Calculations on Rh on Si's site in zinc-blende GeSi [F-43m] with DD-RSH-CAM yield a distance between Rh and its nearest neighbor Ge in the +1 charge state of 2.40 Å, a displacement of Rh from the lattice site in charge state +1 of 0.10 Å, a distance between Rh and its nearest neighbor Ge in the 0 charge state of 2.37 Å, a displacement of Rh from the lattice site in charge state 0 of 0.06 Å, a distance between Rh and its nearest neighbor Ge in the -1 charge state of 2.31 Å and a displacement of Rh from the lattice site in charge state -1 of 0.32 Å.